Simulation summary

Calculations on InBN2 (P-3m1) with HSE06 yield a computed electronic band gap of 0.00 eV. With r2SCAN, we obtain for Ir2Bi5O12 (C2/m) (+1.5% shear strain between [001] and [010]) a computed electronic band gap of 0.00 eV. With HSEsol, we obtain for Pt4Y3As4 (Immm, No. 71) (in the Y3Ni4As4 lattice) a computed electronic band gap of 0.00 eV. With HSE06, we obtain for C3H6WN2O6 (P2_1/m, No. 11) a computed electronic band gap of 4.94 eV. Calculations on hcp elemental cadmium (pressurized to 1.5 GPa) with optB88-vdW yield a computed electronic band gap of 0.00 eV. When Cd (P63/mmc) at ambient pressure is measured, the band gap is 0 eV (a metal, no gap). Calculations on ScGeSbSe4 (R3m, No. 160) with SCAN yield a computed electronic band gap of 0.30 eV. With B1WC, we obtain for Mg2SrSb2O8 (R-3, No. 148) a computed electronic band gap of 3.50 eV. With LDA, we obtain for AgCo (R-3m, No. 166) ((0001)-plane biaxial strain: -0.8%) a computed electronic band gap of 0.00 eV. Calculations on Na2AuCoO4 (Pm) (-2% biaxial strain in the (100) plane) with HSE06 yield a computed electronic band gap of 3.55 eV. Calculations on Y2Ga2Se (R-3m) (-3% biaxial strain in the (0001) plane) with MGGAC yield a computed electronic band gap of 0.00 eV. With LAK, we obtain for In4Ni (I4/mmm, No. 139) a computed electronic band gap of 0.00 eV. Calculations on HgCd2Se2Te (Cm, No. 8) with mTASK yield a computed electronic band gap of 1.06 eV. Calculations on ordered CdS0.8Se0.2 (I4/m, No. 87) (uniaxially strained by +2% along [001]) with HSE06 yield a computed electronic band gap of 0.92 eV. Calculations on C26H10F4S4 (P2_1/c, No. 14) (pressurized to 2 GPa) with HSE06+D3(BJ) (remark: doubtful: the cell isn't fully relaxed) yield a computed electronic band gap of 2.60 eV. With LDA, we obtain for TaHfC2 (C2/m) a computed electronic band gap of 0.00 eV. Calculations on Ag2SbScSe4 (Ama2, No. 40) with HSE06 yield a computed electronic band gap of 0.63 eV. With SOGGA11, we obtain for γ-Ni3Mo ((010)-plane biaxial strain: -1.2%) a computed electronic band gap of 0.00 eV. With HSE06, we obtain for delta-vanadium(III) nitride (pressurized to 12 GPa) a computed electronic band gap of 0.00 eV. In the lab, VN (NaCl type, Fm-3m) at ambient pressure shows a band gap of 0 eV (a metal, no gap). Calculations on Al6NiRh3 (Amm2, No. 38) (pressurized to 8 GPa) with BEEF-vdW yield a computed electronic band gap of 0.00 eV. With PBEsol+DMFT, we obtain for MoSnSe4 (I4_1md, No. 109) a computed electronic band gap of 0.00 eV. With HSE12, we obtain for Ag2SrSiO3Se (P1, No. 1) a computed electronic band gap of 2.54 eV. Calculations on GaScRbF7 (Amm2, No. 38) with evGW0@r2SCAN yield a computed electronic band gap of 9.59 eV. Calculations on Mo2V2STe7 (P3m1) (+1% uniaxial strain along [0001]) with PBEsol+DMFT yield a computed electronic band gap of 0.00 eV. Calculations on SnVS2Se2 (P-3m1, No. 164) with rev-vdW-DF2 yield a computed electronic band gap of 0.00 eV. With HSE06+D3(BJ), we obtain for tantalum disulphide (TaS2) (R-3m, No. 166) a computed electronic band gap of 0.00 eV. Calculations on ordered InSbS1.5Te1.5 (P2/m, No. 10) with optB88-vdW yield a computed electronic band gap of 0.00 eV. With PBEsol, we obtain for Mo9Ta3W4 (Pm-3m, No. 221) ((110)-plane biaxial strain: +1.6%) a computed electronic band gap of 0.00 eV. Calculations on C8H6Te2 (P21/c) with rVV10 yield a computed electronic band gap of 1.73 eV. Calculations on CrZr3Se8 (P-3m1, No. 164) with r2SCAN+rVV10 yield a computed electronic band gap of 0.00 eV. With r2SCAN, we obtain for CdCN2 (R-3m) (-2.4% biaxial strain in the (0001) plane, other dimensions held) a computed electronic band gap of 2.81 eV. With LDA, we obtain for Zn3Hg2MgS6 (Cm, No. 8) a computed electronic band gap of 0.81 eV. With SG4, we obtain for Ta2HfC (Cmmm, No. 65) (uniaxial ε_[100] = +3%, ε⊥ = 0) a computed electronic band gap of 0.00 eV.